First-principles data

[LAK on r2SCAN geometries] a-InGaZnO (In:Ga:Zn = 2:1:2), In atom (bonded to 5 O; 3.65 Å from the defect) at an O vacancy with one H 3.2 Å away (charge -1; as H on metal; the missing O was bonded to 1 In, 1 Ga and 2 Zn; the metals nearest to the vacant site are Ga at 1.5 Å, In at 1.9 Å, Zn at 2.2 Å, In at 3.0 Å and In at 3.6 Å) (remark: such values missed their lab check, which had only other elements; a learned potential made the glass; metals trap two of the electrons, and in HSE06 such forms are almost never as stable as charge +1): ¹¹⁵In C_Q = 254 MHz
[rev-vdW-DF2] MoO₂I₂(ads) on Si-precovered Mo(321) with an Si areal density of 5.4 × 10^14 cm⁻², supercell area of 1.11 nm² (remark: it may split as it lands): shortest Mo_ads–Mo_surf distance = 2.55 angstrom, shortest adsorbate-to-substrate Mo–Si bond distance = 2.89 angstrom, shortest adsorbate-to-substrate I–Mo bond distance = 2.85 angstrom, shortest adsorbate-to-substrate O–Si bond distance = 1.68 angstrom, shortest adsorbate-to-substrate O–Mo bond distance = 2.18 angstrom, r_max(Mo–I), adsorbate-internal bonds = 2.83 angstrom
[rev-vdW-DF2] the reaction SiH2I2* → SiH2I* + I* on Mo/Si-terminated tetragonal MoSi2(110) (remark: this method missed its lab check; it probably has a faster way to split; further bonds break past the saddle): transition-state energy relative to the adsorbed reactant = 0.17 eV, ETS relative to the gas-phase reactant = -2.67 eV
[r2SCAN+rVV10] H-terminated Si(001)-(2×1), neutral Al atom on Si's site, cell area 2.36 nm² (remark: this method missed its lab check; a state is metallic, and so sensitive to the k-mesh): layer-9-to-layer-6 segregation energy, negative for favourable segregation = -0.01 eV, segregation energy from the ninth atomic layer to the top atomic layer, with that site's H gone to the gas as ½ H2 (negative if favourable) = -0.23 eV
[DFT (r2SCAN)] a-InGaZnO (In:Ga:Zn = 1:3:6), O atom (bonded to 1 In, 1 Ga and 1 Zn; 2.56 Å from the defect) at interstitial H (charge -1; as a hydroxyl; nearest metals Zn at 2.5 Å, Zn at 2.6 Å, In at 2.7 Å, In at 2.8 Å and In at 3.1 Å) (remark: such values missed their lab check; a learned potential made the glass; metals trap two of the electrons, and in HSE06 such forms are almost never as stable as charge +1): ¹⁷O QCC (C_Q) = 6.20 MHz, EFG asymmetry parameter η = 0.62
[LAK with a full core hole on r2SCAN geometries] amorphous gallium zinc oxide with an atomic Ga:Zn ratio of 2:1, O atom (neighbours Ga at 1.89 Å (which has 4 O), Ga at 1.91 Å (5 O), Ga at 1.98 Å (5 O), Zn at 2.12 Å (4 O); 3.74 Å from the defect) at an O vacancy (charge +2; the missing O was bonded to 2 Ga and 1 Zn; nearest metals Zn at 2.2 Å, Ga at 2.9 Å, Ga at 3.4 Å, Ga at 3.4 Å and Zn at 3.4 Å) (remark: such values missed their lab check; a learned potential made the glass; includes a lasting rearrangement of the glass): O K-edge NEXAFS onset shift referenced to the same atom without the defect = -0.54 eV, change in oxygen K-edge X-ray absorption centroid energy from that of the same atom without the defect = 0.62 eV
[DFT (r2SCAN)] amorphous gallium zinc oxide with an atomic Ga:Zn ratio of 1:1, Zn atom (bonded to 4 O; 2.88 Å from the defect) at an O vacancy holding one H (charge +1; as H on metal; the missing O was bonded to 3 Ga; nearest metals Ga at 1.9 Å, Ga at 2.4 Å, Ga at 2.8 Å, Zn at 2.9 Å and Zn at 3.4 Å) (remark: such values missed their lab check; a learned potential made the glass): ⁶⁷Zn C_Q = 13.4 MHz, EFG asymmetry parameter η = 0.36
[r2SCAN on r2SCAN+rVV10 geometries] γ-InSe:N (R3m) with 3.12% of Se replaced by N (5.3 × 10^20 cm^-3), bulk layered compound, periodically repeated neutral dopant, 3-fold In-coordinated site in the top half of its layer along z, undoped r2SCAN+rVV10 lattice parameters, site symmetry 3m, scalar-relativistic (remark: not checked against measurements; another form is close in energy, and other methods may prefer it; its carriers are neither clearly free nor bound; the valence band edge is ill-defined): calculated center of gravity of the minority-spin in-gap impurity band relative to the valence-band maximum = 0.13 eV, calculated onset of the impurity band in the gap (minority spin, VBM set to zero) = 0.02 eV, calculated E_top − E_VBM of the minority-spin in-gap impurity band = 0.29 eV, occupation of the minority-spin impurity band in the band gap = 2 %, N-projected weight of the in-gap impurity band (minority spin) = 36 %, proportion of the impurity-induced minority-spin gap states on the nitrogen atom's nearest neighbours = 9 %